Computed values

TASK run on N vacancy in the near-interface region of a SiO2/Si3N4 heterostructure, at a depth of 0.3 Å in amorphous Si3N4 from interface 2, 3-fold coordinated by Si (remark: one site in one model; shallow levels aren't counted) finished: stable charge with the Fermi level at the VBM of amorphous Si3N4 = 1 e, stable charge with the Fermi level at the CBM of amorphous Si3N4 = -1 e